Formula, Space group, System, Functional, Remark, ΔE_sub [eV]
MgCdHg2Te4, R3m, "Al substituting for Cd, 1 in 4", HSE, doubtful: it includes the strain energy of another functional's geometry, 0.95
SrAu₄Sn, F4̄3m, "Ba_Sr, substitution level 1/4", BLYP, -, 0.16
YNiAl5, P4/mmm, "Hf substituting for Y, 1 in 4", TM, doubtful: it includes the strain energy of another functional's geometry, 0.18
IrGe₄, P3₁21, "Ag_Ir, substitution level 1/6", PET-OMat-S (machine-learned potential), -, 2.39
MgSc₅, P6̄m2, "Mn_Sc (site 1 of 3), substitution level 1/20", PET-OMat-S (machine-learned potential), -, 0.49
La₄Ge₃, I4̄3d, "Bi_Ge, substitution level 1/12", SevenNet-0 (machine-learned potential), -, -0.33
Bi3Se4, R-3m, "I substituting for Se (6-fold site), 1 in 16", r2SCAN+rVV10, -, 0.90
fluorite-type CoSi₂, Fm3̄m, "Cr_Co, substitution level 1/8", r²SCAN, -, 2.30
Ba₆O₅F, C2/m, "As_O (site 2 of 3), substitution level 1/15", HSE, -, 3.35
Ga3AlAs2Sb2, C2, "Pb substituting for Ga (site 2 of 2), 1 in 12", r²SCAN, doubtful, 1.48
TiPt₂SSe₅, P3m1, "Sb_S, substitution level 1/4", HSE06+D3(BJ), -, 0.48
Mg2C3, C2/m, "Ca substituting for Mg, 1 in 24", r2SCAN+D3(BJ)-ATM, -, -0.66